First-principles data

Task: estimate the GGA-PBE result for Mg6Zn2CN in P4/mmm (+1.6% biaxial strain in the (100) plane, other dimensions held).
Answer: average nearest-neighbor distance 2.359 Å, shortest N–neighbor distance in the first coordination shell 2.175 Å and maximum first-shell N–neighbour separation r$_{max}$ 2.210 Å

Task: estimate the PBE+U result for Gd$_{2}$O$_{3}$ in Ia-3.
Answer: magnetization M 2.80 μB per atom

Task: estimate the revTPSS result for a two-dimensional (2D) nanosheet of Re$_{3}$Te$_{2}$Se$_{2}$Br (+1% biaxial strain in its plane).
Answer: E$_{vac}$ − E$_{VBM}$ 6.04 eV

Q: What does GGA-PBE give for MnP-type PdGe in Pnma (-2.25% uniaxial strain along [001])?
A: The energy relative to the unstrained structure is 2.534 meV atom⁻¹ and the uniaxial tensile stress (negative in compression) is -1.962 GPa.